crystal, symmetry, case, method, remark, isotropic ²⁹Si hyperfine coupling a [MHz], axial ²⁹Si hyperfine coupling b (A∥ = a + 2b) [MHz]
4H-SiC, P63mc, "Si on C's site next to Ti on Si's site, 4H polytype, charge -1, spin 1/2, on the quasi-cubic site of C and the quasi-cubic site of Si, about Cs symmetry, nucleus: Si with 3 Si at 2.17 Å and 1 Ti at 2.35 Å, part of the defect, 2.35 Å from the atom with the most spin", PBEsol on HSE06 geometries, the isotropic part lacks core polarization, 16.4, 0.20
diamond cubic Si, Fd-3m, "(Zn_Si + Co_i) complex, charge 0, spin 1/2, about Cs symmetry, nucleus: Si with 4 Si at 2.34 to 2.36 Å, 4.8 Å from the atom with the most spin", HSE06 hybrid DFT, the ground state is unsure; may be spin-contaminated; the isotropic part lacks core polarization, 19.1, 5.43
β-Si3N4, -, "(Ge_Si + Mg_Si) complex, charge -1, spin 1/2, about Cs symmetry, nucleus: Si with 4 N at 1.65 to 1.77 Å, 3.48 Å from the atom with the most spin, mean of 2 alike", PBEsol on HSE06 geometries, the isotropic part lacks core polarization, 3.73, -0.39